Calculated properties

- Y₃InO₆ [No. 148], 600 K: DFT-r2SCAN frequency below which heat is carried (50%) 63 cm-1, frequency below which heat is carried (90%) 165 cm-1